an adlayer of CH3O on Ru(10-11), 0.93 nm² cell by rev-vdW-DF2 (remark: lies above a mixture of thinner and denser layers in rev-vdW-DF2) → work function at an adsorbate density of 11.9 nm⁻² 3.40 eV, average Bader charge per adsorbate at a coverage of 11.9 nm⁻² -0.49 e
Al2O3 on the cation-terminated (001) face of In0.5Ga0.5As, Al atom (bonded to 4 O at 1.79 to 1.84 Å; 2.2 Å from the defect's centre; 4.6 Å into the amorphous Al2O3 from the interface) at an O vacancy (charge +2; 4.5 Å into the amorphous Al2O3 from the interface) in a stack by PBEsol ΔSCF on HSE06 geometries (remark: atoms' shifts narrowly missed their lab check; one small model of the interface; the alloy is an ordered stand-in; a final state kept from drawing electrons into an empty level; the frozen core made Al's shifts 12% off in test molecules) → ΔBE (Al 2p, same atom, with defect minus without) 1.10 eV, Al 2p chemical shift due to initial-state effects, relative to the same atom in the defect-free system 1.09 eV, Al 2p chemical shift due to final-state effects, relative to the same atom in the defect-free system 0.01 eV
gaseous ReCp(CO)2(thf), thf: tetrahydrofuran by ωB97M-V//PBE0-D3(BJ) → spin multiplicity of the ground state 1
clean (110) surface of RuAl, surface Al atom (bonded to 6 Ru and 2 Al, and to O of the adsorbate; level with the adsorbate-free surface's top heavy atom; one of 2 alike) beside reacted RuO4 (split into O2Ru (on Al and Ru) and 2 × O (on Al and Ru)), coverage 1.00 per nm² by PBEsol ΔSCF on r2SCAN+rVV10 geometries (remark: its lab check passed, but had no case like this; its calibration, in a metal, may not carry over; other products may be lower) → Al 2p3/2 core-level binding energy relative to E_F (calibrated against one experimental peak) 72.03 eV
substitutional chlorine impurity (Cl_O) in amorphous In-Ga-Zn-O of composition In:Ga:Zn = 1:3:2, at an O site originally bonded to Ga at 1.84 Å, Zn at 1.98 Å, Ga at 2.01 Å, Zn at 2.16 Å, Fermi level at the conduction band minimum, against ½Cl2 and ½O2 by HISS (remark: a learned potential made the glass; not checked against measurements; one site in one model; the ion has left its site, so it's more like an interstitial near a neutral vacancy) → formation energy at charge -1 3.54 eV
gas-phase dissociative ionization e⁻ + GeMeBr → GeMe + Br⁺ + 2 e⁻ by r2SCAN-D4//ωB97X-D3(BJ) (remark: not checked against measurements) → reaction threshold energy from thermochemistry at 0 K 15.46 eV
hexagonal Laves phase ReBe2 by r2SCAN + Boltzmann transport (remark: this method missed its lab check) → electron-phonon resistivity at 295 K along [100] 17.1 μΩ·cm, phonon-limited electrical resistivity along c at 295 K 11.8 μΩ·cm, average electrical resistivity over crystal directions at 295 K, phonon scattering only 14.9 μΩ·cm
(0001) surface of β-Si3N4 with NH2 and NH coverages of 6.0 and 6.0 nm⁻², surface N atom (bonded to 2 H and Si, and to Hf of the adsorbate; donating an H bond to N; 0.1 Å below the adsorbate-free surface's top heavy atom; one of 3 alike) beside the adsorbed product of the step Hf-N-H* + TaCl5 → Hf-N-TaCl4* + HCl (earlier: HfCl4 binds at N-H and loses Cl as HCl, then NH3 replaces the grafted group's Cl with NH2, releasing HCl (three times)), coverage 0.67 per nm² by PBEsol ΔSCF on r2SCAN+rVV10 geometries (remark: its lab check passed, but had no case like this; the product may have lower forms) → N 1s XPS binding energy referred to the vacuum level of the surface before adsorption and calibrated to a single measured peak 402.15 eV, N 1s chemical shift referenced to the substrate's own N 1s line 1.60 eV
antifluorite diiridium phosphide, (111) top surface, current along [10-1], single crystal with fully diffuse surfaces by r2SCAN + a Boltzmann size-effect model (remark: not checked against measurements; its bulk resistivity comes from a calculation that missed its lab check; the lattice has imaginary phonons at 295 K in one or more functionals) → thin-film resistivity at 295 K and 5 nm thickness 13.3 μΩ·cm, thin-film resistivity at 295 K and 10 nm thickness 8.84 μΩ·cm, thin-film resistivity at 295 K and 20 nm thickness 6.35 μΩ·cm
α-cristobalite SiO2(101) with 4.9 Q³ silanols/nm², surface O atom (bonded to H and Si, and to Al of the adsorbate; 0.1 Å above the adsorbate-free surface's top heavy atom) beside intact adsorbed AlCl, coverage 0.61 per nm² by HSE06 ΔSCF on r2SCAN+rVV10 geometries (remark: its lab check passed, but had no case like this; at best metastable, as a reacted form is lower) → O 1s XPS binding energy referred to the vacuum level of the surface before adsorption and calibrated to a single measured peak 539.30 eV, O 1s chemical shift referenced to the substrate's own O 1s line 1.35 eV
beta-gallium(III) oxide (space group C2/m, No. 12), C atom occupying an O lattice site, charge +1, spin 1/2, on the O site with 3 Ga at a mean 1.87 Å, about Cs symmetry, nucleus: Ga with 5 O at 1.90 to 2.07 Å, 2.99 Å from the atom with the most spin by r2SCAN on HSE06 geometries (remark: this charge is never the stable one; the isotropic part lacks core polarization; in a test radical the isotropic part was over 25% off the all-electron value) → isotropic hf interaction constant a of ⁶⁹Ga 37.7 MHz, axial hyperfine coupling constant b of ⁶⁹Ga (with A∥ = a + 2b) 2.12 MHz
ordered PbZr0.5Ti0.5O3 (space group R3m, No. 160), Mo atom occupying a Pb lattice site, on the 3a site with 9 O neighbours at a mean 2.77 Å by DFT-HSE06 (remark: a lower state may be missing; less sure for a partly filled d or f shell; the carriers may be the host's own; a charge may not be stable; the host's gap is unsure) → (2-/4-) thermodynamic transition level above the valence band edge 3.43 eV, (2-/4-) thermodynamic transition level below the conduction band edge 0.50 eV
gaseous Hf(NEt2)2, name: bis(diethylamido)hafnium by r2SCAN-D4//ωB97X-D3(BJ) (remark: not checked against measurements) → vertical ionisation energy (VIE) 5.57 eV, ionization energy (adiabatic, cation rearranged) 4.72 eV
reaction Hf(N(CH3)2)* + H* → Hf* + HN(CH3)2* on Si-terminated HfSi(210) (axes b < c < a) by r2SCAN+rVV10//rev-vdW-DF2 (remark: this method puts whole depositions too far uphill) → energy change of the surface reaction, each species adsorbed on its own 0.81 eV
the reaction CH3C(CH)CH3* → CH3C(C)CH3* + H* on Mo(110) by harmonic transition-state theory on rev-vdW-DF2 (remark: this method missed its lab check on barriers) → log10 of the rate constant of the forward reaction in s⁻¹ at 200 °C 10.1, log10 of the rate constant of the forward reaction in s⁻¹ at 300 °C 10.8, log10 of the rate constant of the forward reaction in s⁻¹ at 400 °C 11.3, log10 of the reverse rate constant in s⁻¹ at 300 °C, per site at unit coverages 5.6
neutral Mg atom interacting with a neutral Co atom in vacuum, lowest electronic state found, spin-unrestricted by scalar-relativistic r2SCAN → difference between the numbers of majority- and minority-spin electrons at 0.45 Å 1, difference between the numbers of majority- and minority-spin electrons at 0.5 Å 1, difference between the numbers of majority- and minority-spin electrons at 0.6 Å 1, difference between the numbers of majority- and minority-spin electrons at 0.7 Å 1, difference between the numbers of majority- and minority-spin electrons at 0.8 Å 1, difference between the numbers of majority- and minority-spin electrons at 0.9 Å 1